Calculated properties

Ga-site-doped GaN (P63mc, [Y]/([Y]+[Ga]) = 6.25%, N_Y = 2.7×10²¹ cm⁻³), regularly spaced neutral dopants, constrained to the pristine r2SCAN cell, no SO coupling by r2SCAN (remark: not checked against measurements) -> change in VBM energy due to doping, with the host atom cores as reference -0.085 eV, Bloch spectral weight of the VB edge 93 %, yttrium character of the valence band edge 1.7 %, doping-induced conduction band edge shift (aligned at the host cores) 0.065 eV, fraction of spectral weight preserved at the conduction band edge 93 %, atom-projected weight of Y at the conduction band edge E<sub>C</sub> 2.5 %
initially unpassivated GaAs(110) with hydrogen adsorbed to an areal density of 17.7 atoms/nm², removal of one surface atom as GaH2(g), simulation cell with a 1.35 nm² cross-section parallel to the surface by rev-vdW-DF2//r2SCAN+rVV10 (remark: not checked against measurements; a rebuilt layer, which a real surface needn't reach; an upper bound) -> minimum removal energy over the sites sampled, any ligands coming from the surface 3.46 eV
antipolar orthorhombic HfO<sub>2</sub> (space group Pbca) in which lanthanum substitutes for 6.25% of the cations and hydrogen for 3.12% of the anions, fully relaxed, single Hf<sub>30</sub>La<sub>2</sub>O<sub>62</sub>H<sub>2</sub> SQS by r2SCAN+rVV10 -> cell volume divided by the number of cation sites 33.48 Å^3
fluorinated monoclinic HfO2(-111), with 18.3 F per nm², one impact of a neutral 50 eV Ar atom, incident at 75° from the normal, on a line that passes 1.62 Å from F 0.6 Å above the top and 1.93 Å from F 1.8 Å above the top, slab at 0 K, at the moment of the greatest force on the projectile by r2SCAN (remark: not checked against measurements; one trajectory, not a mean) -> potential energy relative to the slab at rest and the projectile at infinity 8.03 eV
reaction MoCp(CO)2(NO)(g) + 8/3 O3(g) → Mo(s) + 4 CO2(g) + 3 CO(g) + 5/2 H2(g) + 1/2 N2(g) by CCSD(T) with measured sublimation enthalpies -> Δ<sub>r</sub>H(298 K) -21.63 eV
the gas-phase ligand exchange WH2Cl4 + AlH3 → WH3Cl3 + AlH2Cl by PBE0-D3(BJ)//ωB97X-D3(BJ) (remark: not checked against measurements) -> enthalpy change from reactants to products at 298 K -122.5 kJ mol⁻¹
W vacancy near the amorphous HfO<sub>2</sub>/monolayer WS<sub>2</sub> interface, 3.1 Å into the monolayer WS2 from interface 2, at a site bonded to 6 S, Fermi level at the VBM of monolayer WS2, against bcc W by HISS (remark: one site in one model; a hybrid's energy for a metal is a doubtful reference; not checked against measurements) -> defect formation energy in charge state 0 7.76 eV
the aqueous cleavage of the Si-O bond of Si(OH)3-OB(OH)3⁻ (a cluster model of borosilicate glass) by water (helped by NH3), 3 further explicit waters, etchant at 1 mol/L, associative path by LC-ωPBE-D3(BJ)/SMD//B3LYP-D4 (remark: this method missed its lab check; the change with temperature is unreliable) -> log10 of the per-bond transition state theory rate in s⁻¹ at 80 °C in 1 M etchant 1.5